We ran hybrid DFT (HSE06) on Re on Al's site in wurtzite AlN (space group P63mc) and found that its minimum Re–N interatomic distance in charge state +1 is 1.91 Å, its Δr(Re) from the lattice site, q = +1 is 0.28 Å, its minimum Re–N interatomic distance in charge state 0 is 1.99 Å, its Δr(Re) from the lattice site, q = 0 is 0.40 Å, its minimum Re–N interatomic distance in charge state -1 is 2.09 Å and its Δr(Re) from the lattice site, q = -1 is 0.14 Å.
We ran r2SCAN+rVV10 on the reaction Si-O + HF → Si-F + H-O of one molecule with one Si-O bond in low-density non-crystalline SiO2 (at one 1.62 Å bond picked for a low transition state, with the attacked Si bonded to 4 O, and the leaving O to 2 Si at an angle of 129° to the bond, with the molecule beside it, before it reacts) (remark: the glass is a bond-switching model) and found that its Bader charge on the attacked Si atom is 3.26 e, its Bader charge on the leaving O atom is -1.62 e, its Bader charge of the fluorine from the molecule is -0.77 e and its Bader charge of the transferred hydrogen is 0.75 e.
We ran PBEsol + harmonic transition-state theory on rescaled r2SCAN geometries and vibrations on an extra F atom in amorphous TiSi (mean over cells, no tunneling) (remark: not checked against measurements; a site's energy may be too low, if the glass itself settled; a most stable site has a host atom moved to another place, and a lower one may have been missed; a saddle's energy may be too low, if the glass itself settled; for H in metallic glasses such barriers are mostly above the measured ones; a learned potential made the glass; may be off by several orders of magnitude) and found that its log10 of the diffusion coefficient in m²/s at 25 °C is -37.3, its log10 of the diffusion coefficient in m²/s at 100 °C is -31.1 and its log10 of the diffusion coefficient in m²/s at 400 °C is -20.1.
When pinacolborane adsorbed on clean TiN(100) (1.16 nm² cell) is calculated with RPBE//r2SCAN+rVV10 (remark: not checked against measurements), the E_ads of the molecule (negative = bound) is 0.18 eV.
We ran r2SCAN+SOC + Boltzmann transport with a constant mean free path on ReGe2 (space group C2/m) (r2SCAN structure, axes b < c < a) (remark: the same calculation in r2SCAN missed its lab check; a component's sign depends on the scattering that is assumed; so anisotropic that a polycrystal's value can lie far from the mean) and found that its directionally averaged low-field Hall coefficient R0 at T = 295 K is 1.12 ×10⁻¹⁰ m³/C.
When the band of the antisymmetric deformation of CH3 bonded to Si (2 modes per cell) at the reacting site after the step SiH3CH3(g) → SiH2CH3* + H* (at neighbouring atoms of two dimers in one row (bare Si and bare Ge)) on clean Si(001)-2×1 (2.4 nm² cell) is calculated with r2SCAN+rVV10 (remark: the product may have lower forms), the mean harmonic wavenumber weighted by IR intensity is 1436 1/cm and the harmonic freq. (deuterated, H → D) is 1036 1/cm.
When gaseous Ni(dmap)⁺ (cation of: (1-dimethylamino-2-propoxo)nickel) is calculated with ωB97M-V//ωB97X-D3(BJ), the spin multiplicity of the lowest electronic state is 3.
When an O atom (bonded to 1 In and 3 Zn; 3.76 Å from the defect) at interstitial H (charge -1; as a hydroxyl; nearest metals Ga at 2.4 Å, Ga at 2.5 Å, Zn at 2.5 Å, Ga at 2.8 Å and In at 2.8 Å) in amorphous InGaZnO4 cooled from the melt at 3 K/ps is calculated with DFT (r2SCAN) (remark: such values missed their lab check; a learned potential made the glass; the structure isn't a minimum in HSE06; metals trap two of the electrons, and in HSE06 such forms are almost never as stable as charge +1; includes a lasting rearrangement of the glass), the electric quadrupole coupling constant C_Q of the O-17 nucleus is -2.52 MHz and the electric-field-gradient (EFG) asymmetry η is 0.18.
When MoCl4(g) + 4 SiH3CH3(g) → MoSi2(s) + 2 SiCl2(g) + 6 H2(g) + 4 CH3(g) is calculated with rev-vdW-DF2 (remark: this method missed its lab check, putting depositions too far uphill), the ΔE_elec of reaction is 7.12 eV, the ΔG at 200 °C with each gas at 1 bar is 2.27 eV, the ΔG at 300 °C with each gas at 1 bar is 1.41 eV and the ΔG at 400 °C with each gas at 1 bar is 0.54 eV.
We ran DFT (r2SCAN) on an O atom (bonded to 1 In and 2 Zn; 3.47 Å from the defect) at an O vacancy holding one H (charge +1; as H on metal; the missing O was bonded to 1 In and 2 Ga; nearest metals Ga at 1.9 Å, Ga at 1.9 Å, In at 2.7 Å, Zn at 3.4 Å and In at 3.5 Å) in amorphous InGaZnO_x (In/Ga/Zn molar ratio 1/3/2) (remark: not checked against measurements; a learned potential made the glass; without the cell's charged background, about 0.2 eV higher per unit of positive charge; with the core hole its sign may differ) and found that its initial-state chemical shift of the O 1s binding energy from its mean in the defect-free film is -0.52 eV and its ΔEB(O 1s, initial state) with respect to the same site in the defect-free cell is 0.10 eV.
When a freestanding 0.67-nm-thick (110)-oriented thin film of Rh (rhodium) (space group Fm-3m) (5 atomic layers, with 9.8 Cl atoms/nm² adsorbed in an ordered layer on the top face) is calculated with RPBE on rescaled r2SCAN geometries (remark: functionals differ widely on its moments), the density of states at the Fermi energy per conductor atom is 2.09 states/(eV atom).
We ran RPBE//rev-vdW-DF2 on the reaction CH2CH* → CH2C* + H* on Si-terminated IrSi(011) (axes b < a < c) and found that its intrinsic activation energy of the surface step, from the adsorbed reactant is 1.47 eV.
We ran transition-state theory on optB88-vdW//r2SCAN+rVV10 on MoO2Cl2 adsorbed on a full inhibitor layer of (dimethylamino)trimethylsilane (bound by SiMe3(NMe2) + H* → SiC3H9* + C2H7N; 2.5 per nm²), less one molecule per cell, on amorphous Si2N2O (1.7 NH2/nm², 3.4 OH/nm², 3.4 NH/nm²) (1.18 nm² cell, gas at 10 Pa) (remark: not checked against measurements; one patch of a glass that a learned potential made; the slab has a lower form; with estimated vibrations) and found that its log₁₀ of the equilibrium fractional surface coverage of the undissociated molecule at 400 °C, reactions excluded is -6.4.
When the gas-phase reaction Re(CO)5 → Re(CO)4 + CO is calculated with r2SCAN-D4//PBE0-D3(BJ) (remark: not checked against measurements), the reaction enthalpy for bond cleavage at 298 K is 221.6 kJ mol⁻¹.
When MoO2F2* + Si(CH3)3* → MoO2F* + SiF(CH3)3* on Mo(110) is calculated with optB88-vdW//rev-vdW-DF2 (remark: this method puts whole depositions too far uphill), the energy of reaction with all species adsorbed separately is 0.13 eV.
When OH⁻-induced splitting of Ga(OH)2(H2O)-OGa(OH)2(H2O) (Ga2O3 model cluster) at its Ga–O bond under aqueous conditions (3 further explicit waters, etchant at 1 mol/L, hydrolysis) is calculated with ωB97M-V/C-PCM//B3LYP-D4 (remark: this method missed its lab check; the change with temperature is unreliable; the metal has fewer neighbors than in many solids, so may react far more easily than its film; the metal may hold too few waters; ωB97M-V's barriers on metals are below measured ones; forms with a further bridge, which can be much lower, were left out), the log10(k_Eyring/s⁻¹) per bond at 80 °C with 1 mol/L etchant is 9.0.